{"formula": "S1 Se1 Te2 Zn4", "sg": "Amm2", "xc": "r2SCAN", "remark": "doubtful: it includes the strain energy of another functional's geometry", "mixing energy relative to Zn4S3Se and Zn4Te3Se in the Amm2 structure [meV/atom]": 32.40}